Ni2Si (dinickel silicide) (Pnma, no. 62), substitutional Mn on the Si site, Δμi ≤ 0 and vacancy E_f ≥ 0 as the only bounds on the rich limits, no limits from other compounds | PBEsol on r2SCAN geometries (remark: not checked against measurements) | solution energy (Ni-rich, Mn from bulk Mn) -0.06 eV | solution energy (Si-rich, Mn from bulk Mn) 1.82 eV
TaC (tantalum monocarbide) (Fm-3m, no. 225), V_Ta–P complex, P coordinated by 3 C, vacancy formation energy included, P from PH3 releasing H2, removed Ta referenced to elemental Ta | DFT (r2SCAN) (remark: not checked against measurements) | solution energy (without zero-point energy) 4.66 eV | solution energy (with zero-point energy) 4.48 eV
additional indium atom in the amorphous W4N matrix, initially placed in the largest voids and relaxed, averaged over sites | PBEsol on r2SCAN geometries (remark: not checked against measurements; a learned potential made the glass; an estimate, as the glass settled further at some sites) | solution energy (against bulk In) 1.58 eV
amorphous phase of WO3, one N2 molecule, most stable site in a single supercell, center 2.98 Å from the nearest unperturbed host atom, shortest guest–host distance d(N–O) = 2.84 Å | r2SCAN+rVV10 (remark: not checked against measurements; a learned potential made the glass; its cells are open ones, with large voids) | solution energy (from the free gas, negative if bound) -0.33 eV | zero-point correction to the solution energy 0.03 eV
V2N (divanadium nitride) (P-31m, no. 162), Li in an interstitial position | optB86b-vdW on r2SCAN geometries (remark: not checked against measurements) | solution energy (against bulk Li) 3.63 eV
TaSi2 (tantalum disilicide) (P6_222, no. 180), V_Ta–S complex, S coordinated by 5 Si and 1 Ta, vacancy formation energy included, S from H2S releasing H2, removed Ta referenced to elemental Ta | DFT (r2SCAN) (remark: not checked against measurements) | solution energy (without zero-point energy) 4.99 eV | solution energy (with zero-point energy) 4.91 eV
TiC (titanium monocarbide) (Fm-3m, no. 225), substitutional La on the Ti site | optB86b-vdW on r2SCAN geometries (remark: not checked against measurements) | solution energy (against bulk La and bulk Ti) 7.11 eV
W2C (tungsten semicarbide) (P-31m, no. 162), substitutional Rh on the C site, lowest-energy inequivalent site, rich limits bounded by the elemental phases or spontaneous vacancy formation, competing compounds not considered | optB86b-vdW on r2SCAN geometries (remark: not checked against measurements) | solution energy (W-rich, Rh from bulk Rh) 4.08 eV | solution energy (C-rich, Rh from bulk Rh) 4.24 eV
amorphous phase of Ga2O3, one Kr atom, most stable site in a single supercell, center 2.38 Å from the nearest unperturbed host atom, shortest guest–host distance d(Kr–O) = 2.68 Å | r2SCAN+rVV10 (remark: not checked against measurements; a learned potential made the glass) | solution energy (from the free gas, negative if bound) 1.20 eV | zero-point correction to the solution energy 0.03 eV
N6 Ta5 (P6_3/mcm, no. 193), substitutional Sn on the N site | optB86b-vdW on r2SCAN geometries (remark: not checked against measurements) | solution energy (against bulk Sn and N2) 6.75 eV
VSi2 (P6222), P trapped at a vacancy of V, P next to 8 Si and 4 V, one Si atom moved from its own site to a site of V, including the vacancy's formation, P taken from PH3 with release of H2, removed V referred to the pure element | r2SCAN+rVV10 on rescaled r2SCAN geometries (remark: not checked against measurements) | solution energy (without zero-point energy) 4.23 eV | solution energy (with zero-point energy from r2SCAN) 4.05 eV
additional indium atom in the amorphous CaMgSi2O6 matrix, total cell charge 0, mean over cells of the lowest-energy site | PBEsol on r2SCAN geometries (remark: not checked against measurements; a learned potential made the glass) | solution energy (against bulk In) 2.59 eV | solution energy (against a free In atom) -0.13 eV